According to r2SCAN meta-GGA, epsilon-dititanium nitride (P42/mnm) has a net magnetic moment of 0.00 μB/atom.

At the r2SCAN meta-GGA level, Cs2WO3S (P-3) shows a net magnetic moment of 0.00 μB/atom.

According to HSEsol, rock-salt AgF (Fm-3m) has a net magnetic moment of 0.00 μB/atom.

At the r²SCAN+rVV10 level, rhombohedral Sr4Ga8Ge15 (R3) shows a net magnetic moment of 0.00 μB/atom.

At the r²SCANh level, orthorhombic InSi2P (Pmn21) shows a net magnetic moment of 0.00 μB/atom.

According to r2SCAN meta-GGA, rhombohedral Sc2CSb (R-3m) has a net magnetic moment of 0.00 μB/atom.

At the r2SCAN meta-GGA level, orthorhombic NbGe2 (niobium digermanide) (Cmcm) shows a net magnetic moment of 0.00 μB/atom.

According to r2SCAN meta-GGA, RhIrAs (F-43m) has a net magnetic moment of 0.00 μB/atom.

According to r2SCAN meta-GGA, CoNi4Si10 (I4/m) has a net magnetic moment of 0.00 μB/atom.

At the r2SCAN meta-GGA level, hexagonal YScTi (P63/mmc) shows a net magnetic moment of 0.00 μB/atom.

According to r²SCAN+rVV10, trigonal CdZnW2N4 (P-3m1) has a net magnetic moment of 0.00 μB/atom.

At the r²SCAN+rVV10 level, tetragonal Na2N (I4/mmm) shows a net magnetic moment of 0.00 μB/atom.

According to r2SCAN meta-GGA, monoclinic In3Se4 (C2/m) has a net magnetic moment of 0.00 μB/atom.

At the r2SCAN meta-GGA level, tetragonal Ti3Si (I-4) shows a net magnetic moment of 0.00 μB/atom.

At the r2SCAN meta-GGA level, orthorhombic BaPbAl4O8 (Ama2) shows a net magnetic moment of 0.00 μB/atom.

According to r²SCAN+rVV10, hexagonal HgNbHS2 (P-6m2) has a net magnetic moment of 0.00 μB/atom.

According to r²SCAN+rVV10, rhombohedral BaLaThCu3Sb4 (R3m) has a net magnetic moment of 0.00 μB/atom.

At the r2SCAN meta-GGA level, ZrNH (F-43m) shows a net magnetic moment of 0.00 μB/atom.

According to r²SCAN+U, pseudobrookite ferric titanate has a net magnetic moment of 0.00 μB/atom.

At the r²SCAN+rVV10 level, tetragonal Hf2As3 (P4/nmm) shows a net magnetic moment of 0.00 μB/atom.

According to r2SCAN meta-GGA, Pd2WO4 (C2/c) has a net magnetic moment of 0.00 μB/atom.

According to r2SCAN meta-GGA, tetragonal Ba4La2Zn (I4/mmm) has a net magnetic moment of 0.00 μB/atom.

According to r2SCAN meta-GGA, tetragonal Sm3Cu2O6 (I4/mmm) (remark: 4f moments left out) has a net magnetic moment of 0.00 μB/atom.

At the PBE0 level, tetragonal Cs2ErAlO4 (I-4) (remark: 4f moments left out) shows a net magnetic moment of 0.00 μB/atom.

At the r2SCAN meta-GGA level, tetragonal La3Mg (P4/mmm) shows a net magnetic moment of 0.00 μB/atom.

At the r2SCAN meta-GGA level, tetragonal VCr3N (P4/nmm) shows a net magnetic moment of 0.00 μB/atom.

At the r2SCAN meta-GGA level, cubic CaSnN2 (Fd-3m) shows a net magnetic moment of 0.00 μB/atom.

At the r2SCAN meta-GGA level, Li3In2AlTe6 (I-42d) shows a net magnetic moment of 0.00 μB/atom.

At the r²SCAN+rVV10 level, orthorhombic NdAsSe (Amm2) (remark: 4f moments left out) shows a net magnetic moment of 0.00 μB/atom.

According to r²SCAN+U, cubic NiO (nickel oxide) (Fm-3m) has a net magnetic moment of 0.00 μB/atom.

According to r²SCAN+rVV10, monoclinic NdBN2 (P21) (remark: 4f moments left out) has a net magnetic moment of 0.00 μB/atom.

According to HSE06 hybrid DFT, trigonal Ca2Mg2AlON3 (P3m1) has a net magnetic moment of 0.00 μB/atom.